crystal & system & theory & remark & bond dissociation energy at 0 K [eV] \\
\hline
the gas-phase dissociation WO2Cl → WO2 + Cl & - & PBE0-D3(BJ)//ωB97X-D3(BJ) & not checked against measurements & 4.89 \\
gas-phase dissociation BCl2(OEt) → BCl(OEt) + Cl & - & CCSD(T)//ωB97X-D3(BJ) & not checked against measurements & 5.12 \\
dissociation of NH2I into NH2 and I in the gas phase & - & ωB97M-V//ωB97X-D3(BJ) & not checked against measurements & 1.76 \\
dissociation of GeF2(NH2)2 into GeF(NH2)2 and F in the gas phase & - & B2GP-PLYP-D3(BJ)//ωB97X-D3(BJ) & not checked against measurements & 5.57 \\
dissociation of SnH3(NiPr2) into SnH2(NiPr2) and H in the gas phase & - & ωB97M-V//ωB97X-D3(BJ) & not checked against measurements & 3.01 \\
gas-phase dissociation 1-C6H12 → CH2CHCH2CH2 + C2H5 & parent molecule: 1-hexene & ωB97M-V//ωB97X-D3(BJ) & not checked against measurements & 3.72 \\
gas-phase Cr(CO)3 fragmentation yielding Cr(CO)2 and CO & - & CCSD(T)//ωB97X-D3(BJ) & not checked against measurements; a ground state's spin is unsure & 1.36 \\
gas-phase dissociation Mo(NtBu)2(NH2)2 → Mo(NtBu)(NH2)2 + NtBu & - & ωB97M-V//ωB97X-D3(BJ) & not checked against measurements; a ground state's spin is unsure & 4.70 \\
dissociation of HNiPr2 into (CH3)2CHNHCH(CH2)CH3 and H in the gas phase & parent molecule: diisopropylamine & CCSD(T)//ωB97X-D3(BJ) & not checked against measurements & 4.31 \\
dissociation of CH3CHF into CH3CH and F in the gas phase & parent molecule: 1-fluoroethyl radical & r2SCAN-D4//ωB97X-D3(BJ) & not checked against measurements; a ground state's spin is unsure & 5.13 \\
gas-phase dissociation MeOCH2CH2OMe → CH3OCH2CH2 + OCH3 & parent molecule: 1,2-dimethoxyethane & r2SCAN-D4//ωB97X-D3(BJ) & not checked against measurements & 3.18 \\
gas-phase V(NH2)4 fragmentation yielding V(NH2)3 and NH2 & - & ωB97M-V//ωB97X-D3(BJ) & not checked against measurements & 3.16 \\
dissociation of ReI3 into ReI2 and I in the gas phase & - & ωB97M-V//ωB97X-D3(BJ) & not checked against measurements & 2.01 \\
the gas-phase dissociation TaCl5(py) → TaCl4(py) + Cl & py: pyridine & PBE0-D3(BJ)//ωB97X-D3(BJ) & not checked against measurements & 3.73 \\
gas-phase dissociation NbMe5 → NbMe4 + CH3 & - & ωB97M-V//ωB97X-D3(BJ) & not checked against measurements & 1.86 \\
the gas-phase dissociation NbCl2 → NbCl + Cl & - & ωB97M-V//ωB97X-D3(BJ) & not checked against measurements & 5.01 \\
the gas-phase dissociation Rh(Me-amd) → Rh + Me-amd & Me-amd: N,N'-dimethylacetamidinato & ωB97M-V//ωB97X-D3(BJ) & not checked against measurements; a ground state's spin is unsure; an atom's spin-orbit lowering may be too small & 3.01 \\
the gas-phase dissociation SiCl(OMe)2 → Si(OMe)2 + Cl & - & r2SCAN-D4//ωB97X-D3(BJ) & not checked against measurements & 3.04 \\
gas-phase dissociation Ti(NMe2)(OH) → Ti(OH) + NMe2 & - & PBE0-D3(BJ)//ωB97X-D3(BJ) & not checked against measurements; a ground state's spin is unsure & 3.49 \\
gas-phase dissociation GeMe(OH)3 → Ge(OH)3 + CH3 & - & CCSD(T)//ωB97X-D3(BJ) & not checked against measurements & 3.56 \\
gas-phase Fe(PF3)3 fragmentation yielding Fe(PF3)2 and PF3 & - & r2SCAN-D4//ωB97X-D3(BJ) & not checked against measurements & 1.84 \\
dissociation of C6HF5 into C6F5 and H in the gas phase & parent molecule: pentafluorobenzene & r2SCAN-D4//ωB97X-D3(BJ) & not checked against measurements & 4.84 \\
dissociation of NiF2 into NiF and F in the gas phase & - & ωB97M-V//ωB97X-D3(BJ) & not checked against measurements & 5.02 \\
dissociation of TiOI2 into TiI2 and O in the gas phase & - & CCSD(T)//ωB97X-D3(BJ) & not checked against measurements; some of this molecule's thresholds have a large triples correction & 6.79 \\
dissociation of SO2Br2 into SOBr2 and O in the gas phase & - & r2SCAN-D4//ωB97X-D3(BJ) & not checked against measurements & 4.03 \\
dissociation of SeOF into SeO and F in the gas phase & - & CCSD(T)//ωB97X-D3(BJ) & not checked against measurements & 3.41 \\
gas-phase dissociation TaPhF4 → TaF4 + Ph & - & PBE0-D3(BJ)//ωB97X-D3(BJ) & not checked against measurements & 3.44 \\
gas-phase dissociation Me2S2 → CH3SSCH2 + H & parent molecule: dimethyl disulfide & B2GP-PLYP-D3(BJ)//ωB97X-D3(BJ) & not checked against measurements & 3.97 \\
gas-phase dissociation GaMeCl → GaMe + Cl & - & ωB97M-V//ωB97X-D3(BJ) & not checked against measurements & 2.89 \\
dissociation of FeH(CO)3 into Fe(CO)3 and H in the gas phase & - & r2SCAN-D4//ωB97X-D3(BJ) & not checked against measurements & 2.59 \\
the gas-phase dissociation CrCl4 → CrCl3 + Cl & - & CCSD(T)//ωB97X-D3(BJ) & not checked against measurements; some of this molecule's thresholds have a large triples correction & 2.57 \\
gas-phase SnCl(NH2)2 fragmentation yielding SnCl(NH2) and NH2 & - & CCSD(T)//ωB97X-D3(BJ) & not checked against measurements & 1.15 \\